Calculated properties

r2SCAN-D4//ωB97X-D3(BJ) predicts that the CHF2 + H channel of gas-phase CH2F2 dissociation (remark: not checked against measurements) has a bond dissociation energy at 0 K of 4.06 eV.
B2GP-PLYP-D3(BJ)//ωB97X-D3(BJ) predicts that the gas-phase dissociation SiH2MeCl → SiH2Me + Cl (remark: not checked against measurements) has a bond dissociation energy at 0 K of 4.74 eV.
r2SCAN-D4//ωB97X-D3(BJ) gives the BH2(PH3) + H channel of gas-phase BH3(PH3) dissociation (remark: not checked against measurements) a bond dissociation energy at 0 K of 3.70 eV.
B2GP-PLYP-D3(BJ)//ωB97X-D3(BJ) predicts that the WClBr2 + Cl channel of gas-phase WCl2Br2 dissociation (remark: not checked against measurements) has a bond dissociation energy at 0 K of 3.98 eV.
CCSD(T)//ωB97X-D3(BJ) predicts that the SnH(NH2) + H channel of gas-phase SnH2(NH2) dissociation (remark: not checked against measurements) has a bond dissociation energy at 0 K of 1.44 eV.
CCSD(T)//ωB97X-D3(BJ) predicts that the gas-phase dissociation Cd(OH) → Cd + OH (remark: not checked against measurements) has a bond dissociation energy at 0 K of 1.31 eV.
PBE0-D3(BJ)//ωB97X-D3(BJ) predicts that the gas-phase dissociation n-C3F7 → C2F4 + CF3 (parent molecule: heptafluoropropyl radical) (remark: not checked against measurements) has a bond dissociation energy at 0 K of 1.72 eV.
CCSD(T)//ωB97X-D3(BJ) predicts that the gas-phase dissociation SnMe2(OH) → SnMe(OH) + CH3 (remark: not checked against measurements) has a bond dissociation energy at 0 K of 1.22 eV.
PBE0-D3(BJ)//ωB97X-D3(BJ) predicts that the InHCl + Cl channel of gas-phase InHCl2 dissociation (remark: not checked against measurements) has a bond dissociation energy at 0 K of 3.86 eV.
CCSD(T)//ωB97X-D3(BJ) predicts that the WH4 + H channel of gas-phase WH5 dissociation (remark: not checked against measurements) has a bond dissociation energy at 0 K of 2.37 eV.
ωB97M-V//ωB97X-D3(BJ) gives the gas-phase dissociation Ca(O2CH)2 → Ca(O2CH) + O2CH (remark: not checked against measurements) a bond dissociation energy at 0 K of 5.88 eV.
ωB97M-V//ωB97X-D3(BJ) gives the gas-phase dissociation InMeI2 → InI2 + CH3 (remark: not checked against measurements) a bond dissociation energy at 0 K of 2.55 eV.
B2GP-PLYP-D3(BJ)//ωB97X-D3(BJ) gives the gas-phase dissociation MoO(acac)2 → Mo(acac)2 + O (acac: acetylacetonato) (remark: not checked against measurements) a bond dissociation energy at 0 K of 6.25 eV.
CCSD(T)//ωB97X-D3(BJ) gives the gas-phase dissociation AlH(OH2) → Al(OH2) + H (remark: not checked against measurements; a structure keeps a stray imaginary mode) a bond dissociation energy at 0 K of 3.11 eV.
r2SCAN-D4//ωB97X-D3(BJ) gives the gas-phase dissociation SnCl4(OMe2) → SnCl3(OMe2) + Cl (remark: not checked against measurements) a bond dissociation energy at 0 K of 3.36 eV.
B2GP-PLYP-D3(BJ)//ωB97X-D3(BJ) gives the splitting of MnO(g) into atomic manganese and atomic oxygen (remark: not checked against measurements) a bond dissociation energy at 0 K of 3.22 eV.
PBE0-D3(BJ)//ωB97X-D3(BJ) predicts that the gas-phase dissociation SiEt3Cl → SiEt2Cl + C2H5 (remark: not checked against measurements) has a bond dissociation energy at 0 K of 3.61 eV.
ωB97M-V//ωB97X-D3(BJ) gives the RuBr(CO)4 + Br channel of gas-phase RuBr2(CO)4 dissociation (remark: not checked against measurements) a bond dissociation energy at 0 K of 2.66 eV.
B2GP-PLYP-D3(BJ)//ωB97X-D3(BJ) predicts that the LuH2 + H channel of gas-phase LuH3 dissociation (remark: not checked against measurements) has a bond dissociation energy at 0 K of 2.95 eV.
CCSD(T)//ωB97X-D3(BJ) gives the SiHClI + I channel of gas-phase SiHClI2 dissociation (remark: not checked against measurements) a bond dissociation energy at 0 K of 3.00 eV.
r2SCAN-D4//ωB97X-D3(BJ) predicts that the gas-phase dissociation Ge(OEt)2 → Ge(OEt) + OEt (remark: not checked against measurements; a structure keeps a stray imaginary mode) has a bond dissociation energy at 0 K of 3.75 eV.
r2SCAN-D4//ωB97X-D3(BJ) gives the gas-phase dissociation VMe4 → VMe3 + CH3 (remark: not checked against measurements) a bond dissociation energy at 0 K of 2.34 eV.
PBE0-D3(BJ)//ωB97X-D3(BJ) gives the gas-phase dissociation SnH2I2 → SnHI2 + H (remark: not checked against measurements) a bond dissociation energy at 0 K of 2.76 eV.
r2SCAN-D4//ωB97X-D3(BJ) predicts that the gas-phase dissociation HiPr-amd → CH3CHNC(CH3)NHCH(CH3)2 + CH3 (parent molecule: N,N'-diisopropylacetamidine) (remark: not checked against measurements) has a bond dissociation energy at 0 K of 2.73 eV.